crystal	symmetry	theory	remark	result
SnSc6As2S3	C2/m, monoclinic	r2SCAN	-	avg. Bader vol. (Sc) 11.2 Å3; avg. Bader vol. (Sn) 33.4 Å3; avg. Bader vol. (As) 29.6 Å3; avg. Bader vol. (S) 26.5 Å3
indium hafnium fluoride (In2HfF6)	C2/m, monoclinic	r²SCAN+rVV10	-	avg. Bader vol. (In) 29.2 Å3; avg. Bader vol. (Hf) 9.7 Å3; avg. Bader vol. (F) 15.8 Å3
Tb3O8Se2Cl	Pnma, orthorhombic	r²SCAN shifted to the HSE06 gap	4f levels left out	photon energy hν at the 1 per micron onset of direct absorption 5.79 eV; calculated excess of the optical onset over the energy gap 0.17 eV; photon energy hν at the 10 per micron onset of direct absorption 5.86 eV; coefficient of direct absorption for 589 nm light 0.00 per μm; theoretical maximum power conversion efficiency of a 0.5 μm thick solar cell from direct absorption 0.0 %
intermetallic Ba4PtAg2	C2/m, monoclinic	r2SCAN	-	elastic stiffness C46 1.2 GPa